Calculated properties

Compound, System, Method, Remark, Common logarithm of the limiting high-pressure reaction probability per collision at 100 °C, Common logarithm of the limiting high-pressure reaction probability per collision at 200 °C, Common logarithm of the limiting high-pressure reaction probability per collision at 300 °C, Common logarithm of the limiting high-pressure reaction probability per collision at 400 °C
the gas-phase protolysis NbCl5 + CH3C(O)OH → Nb(CH3C(O)O)Cl4 + HCl, -, transition-state theory with Eckart tunneling on ωB97M-V//ωB97X-D3(BJ), "this method missed its lab check on rates; overstated, as the saddle lies below the reactants", -3.5, -3.8, -3.9, -3.9
gas-phase reaction between SiHCl₃ and GeH₂ yielding the insertion product GeH₂ClSiHCl₂, -, transition-state theory with Eckart tunneling on ωB97M-V//ωB97X-D3(BJ), this method missed its lab check on rates; may be far slower at low pressure, -6.4, -6.0, -5.8, -5.5
the gas-phase abstraction TaH3Cp2 + CH3 → TaH2Cp2 + CH4, -, transition-state theory with Eckart tunneling on ωB97M-V//ωB97X-D3(BJ), not checked against measurements; strong spin-orbit coupling is left out, -4.7, -4.5, -4.3, -4.2
gas-phase ligand exchange between HfH₃(CH₃O) and AlH₃ to form HfH₄ and AlH₂(CH₃O), -, transition-state theory with Eckart tunneling on ωB97M-V//ωB97X-D3(BJ), "not checked against measurements; in ωB97M-V at 300 °C it's limited by the products' separation, so only an upper bound; overstated, as the saddle lies below the reactants; the pair may be trapped as a complex", -12.0, -9.5, -7.8, -6.6
"homogeneous gas-phase step Ni(2,4-pentanedionate)2 + NH₂ ⟶ Ni(CH₃C(O)CHC(CH₂)O)(2,4-pentanedionate) + NH₃", acac: acetylacetonate, transition-state theory with Eckart tunneling on ωB97M-V//ωB97X-D3(BJ), not checked against measurements; a ground state's spin is unsure, -8.0, -7.4, -7.0, -6.7
the gas-phase reaction MoO2(acac)2 + cyclo[NHSiH2NHSiH2] → MoO2(NHSiH2NHSiH2OC(CH3)(CHC(O)(CH3)))(acac), second reactant: a molecular model of a silazane ring of two Si; surface modeled: silicon nitride; acac: acetylacetonate, transition-state theory with Eckart tunneling on ωB97M-V//ωB97X-D3(BJ) (ωB97X-V for some structures), "not checked against measurements; another of the model's groups binds in the highest saddle, which may lie too low; a structure keeps a stray imaginary mode; part of the path wasn't followed, so the barrier may be higher", -10.6, -9.8, -9.4, -9.0
gas-phase proton-transfer reaction Ga(CH₃O)₂(CH₃) + CH₃OH → Ga(CH₃O)₃ + CH₄, -, transition-state theory with Eckart tunneling on ωB97M-V//ωB97X-D3(BJ), this method missed its lab check on rates, -14.4, -12.6, -11.4, -10.5
gas-phase proton-transfer reaction Ta(CH₃)₃Cl₂ + CH₃OH → Ta(CH₃O)(CH₃)₂Cl₂ + CH₄, -, transition-state theory with Eckart tunneling on ωB97M-V//ωB97X-D3(BJ), this method missed its lab check on rates, -9.8, -8.9, -8.3, -7.9
gas-phase silylation MgCp2 + SiH4 → Mg(SiH3)Cp + CpH, -, transition-state theory with Eckart tunneling on ωB97M-V//ωB97X-D3(BJ), not checked against measurements, -25.4, -20.6, -17.5, -15.3
gas-phase proton-transfer reaction Rh(OH)₂Cl + H₂O → Rh(OH)₃ + HCl, -, transition-state theory with Eckart tunneling on ωB97M-V//ωB97X-D3(BJ), this method missed its lab check on rates, -11.8, -10.1, -9.0, -8.2
the gas-phase abstraction Si(OCH3)4 + CH3 → Si(OCH2)(OCH3)3 + CH4, -, transition-state theory with Eckart tunneling on ωB97M-V//ωB97X-D3(BJ), -, -9.1, -8.2, -7.5, -6.9
the gas-phase ligand exchange Sn(N(CH3)2)4 + Zn(C2H5)2 → Sn(N(CH3)2)3(C2H5) + Zn(N(CH3)2)(C2H5), -, transition-state theory with Eckart tunneling on ωB97M-V//ωB97X-D3(BJ), "not checked against measurements; overstated, as the saddle lies below the reactants", -6.0, -6.3, -6.3, -6.4